With RPBE ΔSCF on r2SCAN+rVV10 geometries, we obtain for a surface Ta atom (bonded to 5 N, and to Si of the adsorbate; 0.6 Å below the adsorbate-free surface's top heavy atom) beside intact adsorbed SiCl4 on clean, distorted cubic TaN(100) surface (θ = 0.65 nm⁻²) (remark: its lab check passed, but had no case like this; the thin slab distorts; the surface is metastable, as it has a lower form; partly dissociated, with a bond stretched by over 18%; the slab is probably too thin, so it may be 0.4 eV off; its calibration, in a metal, may not carry over; at best metastable, as a reacted form is lower) a binding energy of the Ta 4f7/2 photoemission line (zero at the Fermi level, calibrated using one measured line) of 23.73 eV.
Calculations on a surface Ta atom (bonded to 10 Ta, and to O and C of the adsorbate; 0.1 Å above the adsorbate-free surface's top heavy atom; one of 5 alike) beside the adsorbed product of the step W(CO)5* → W(CO)4* + CO* (earlier: W(CO)6 dissociates at its bond to CO) on bare Ta(110) (coverage 0.81 per nm²) with r2SCAN ΔSCF on r2SCAN+rVV10 geometries (remark: its lab check passed, but had no case like this; the product may have lower forms) yield a binding energy of the Ta 4f7/2 photoemission line (zero at the Fermi level, calibrated using one measured line) of 22.30 eV, a binding energy offset of the tantalum 4f7/2 photoemission peak from the substrate's own peak of 0.73 eV, an initial-state contribution to the Ta 4f7/2 core-level shift relative to the substrate peak of 0.78 eV and a final-state term of ΔEB(Ta 4f7/2) relative to the substrate peak of -0.05 eV.